First-principles data

Formula, System, Theory, Remark, Result
W vacancy in a stack of monoclinic HfO2(010) between W(110) electrodes with 5.6 more O per nm², "in the electrode's outer plane at interface 1, at a site bonded to 1 O + 10 W, 9.4×10¹³ per cm²", r2SCAN, one site in one model; only its sign was checked against measurements, shift of the electron barrier (positive if the effective work function rises) -0.09 eV
amorphous Ta2O5 surface bearing 4.7 OH groups per nm², "reaction O-H* + Hf(NMe2)4 → O-Hf(NMe2)3* + HNMe2 (Hf(NMe2)4 = tetrakis(dimethylamido)hafnium) at a full inhibitor layer of trimethoxy(propyl)silane (bound by Si(nPr)(OMe)3 + H* → SiC5H13O2* + CH4O; 1.6 per nm²), 1.27 nm² cell", r2SCAN+rVV10, not checked against measurements; one patch of a glass that a learned potential made; other bonds change too; the slab has a lower form, transition-state energy (relative to the separated reactants) -1.55 eV; reaction energy (from the separated reactants to the adsorbed products) -2.14 eV; reaction energy (from the separated reactants to the separated products) -1.84 eV
silicon-containing Σ = 7 (321)[-111] symmetrical tilt boundary in face-centred cubic Ir, "substituting for Ir, 1.21 solute atoms per nm²", LAK + Landauer transport, the same calculation in r2SCAN missed its lab check on pure metals' clean boundaries; may not be converged, specific resistance added to the clean boundary's -0.069 fΩ m²; specific resistance 0.748 fΩ m²; mean electron reflection probability 59.6 %; Landauer conductance per area 0.7969 ×10¹⁵ S/m²
clean W(110), "reaction HfCl4 → HfCl3* + Cl* at a full inhibitor layer of trimethylamine (bound by NMe3 → C3H8N* + ½ H2; 3.4 per nm²), 1.48 nm² cell", optB88-vdW//r2SCAN+rVV10, "not checked against measurements; the inhibitors move aside, over an unknown barrier; the top may be a constrained point on the way into the layer", "transition-state energy (relative to the separated reactants) -0.33 eV; shift of the transition-state energy by the inhibitor (inhibited less uninhibited surface, each at its best site) 2.11 eV"